First-principles data

AgCu2PO4 (space group P-1) | r2SCAN+rVV10 | heat of formation: -1.3 eV per atom